When the (11-20) face of copper indium oxide CuInO3 (R3m) (5.1 Å thick layer) is calculated with DFT-PBEsol, the ionization energy is 5.76 eV. When a sheet of BiSbTe3 (P21/m) (2 layers) is calculated with r2SCAN+D3(BJ), the ionization energy is 5.05 eV.